First-principles data

Calculations on Ge4C [R3m, rhombohedral] ((0001)-plane biaxial strain: +2%) with PET-OMat-S (machine-learned potential) yield a lowest optical phonon frequency at Γ (imaginary shown as negative) of 48.88 cm⁻¹. With DFT (PBEsol), we obtain for BaO3 [Aea2, orthorhombic] a lowest optical phonon frequency at Γ (imaginary shown as negative) of 50.53 cm⁻¹, a one-third of the trace of the high-frequency dielectric tensor of 3.249 and an orientationally averaged refractive index in the long-wavelength limit of 1.803. With DFT (PBEsol), we obtain for Ca2OPo [P4/nmm] a lowest optical phonon frequency at Γ (imaginary shown as negative) of 45.61 cm⁻¹, a one-third of the trace of the high-frequency dielectric tensor of 6.629, an orientationally averaged refractive index in the long-wavelength limit of 2.575 and a birefringence (ne − no) of -0.194. With DFT (PBEsol), we obtain for Cu3RbTeSe [P3m1, trigonal] a lowest optical phonon frequency at Γ (imaginary shown as negative) of 52.81 cm⁻¹. With MACE-MPA-0 (machine-learned potential), we obtain for Cu3Zr2TiN6 [C2/m] a lowest optical phonon frequency at Γ (imaginary shown as negative) of -60.88 cm⁻¹. With r2SCAN meta-GGA, we obtain for Ni4Ru [R-3m, rhombohedral] a lowest optical phonon frequency at Γ (imaginary shown as negative) of 86.36 cm⁻¹. With r2SCAN meta-GGA, we obtain for Mg2Zn3Se3Te2 [R3m] a lowest optical phonon frequency at Γ (imaginary shown as negative) of 27.50 cm⁻¹. Calculations on YAgSSe [R3m, rhombohedral] with r2SCAN meta-GGA yield a lowest optical phonon frequency at Γ (imaginary shown as negative) of 42.59 cm⁻¹. With r2SCAN meta-GGA, we obtain for Mg2Au2Sr3P4 [P-3m1, trigonal] (in the Sr3Ag2Mg2P4 lattice) a lowest optical phonon frequency at Γ (imaginary shown as negative) of 46.40 cm⁻¹. Calculations on BaPbO3 [C2/m] with r2SCAN meta-GGA yield a lowest optical phonon frequency at Γ (imaginary shown as negative) of 62.49 cm⁻¹, a one-third of the trace of the high-frequency dielectric tensor of 4.710 and an orientationally averaged refractive index in the long-wavelength limit of 2.170. With HSE06 hybrid DFT, we obtain for ScCo3B2 [P6/mmm] (+2% uniaxial strain along [11-20]) a lowest optical phonon frequency at Γ (imaginary shown as negative) of 143.9 cm⁻¹. With DFT (PBEsol), we obtain for In2MgSiN4 [I-42m, tetragonal] a lowest optical phonon frequency at Γ (imaginary shown as negative) of 142.7 cm⁻¹, a one-third of the trace of the high-frequency dielectric tensor of 6.070 and an orientationally averaged refractive index in the long-wavelength limit of 2.464.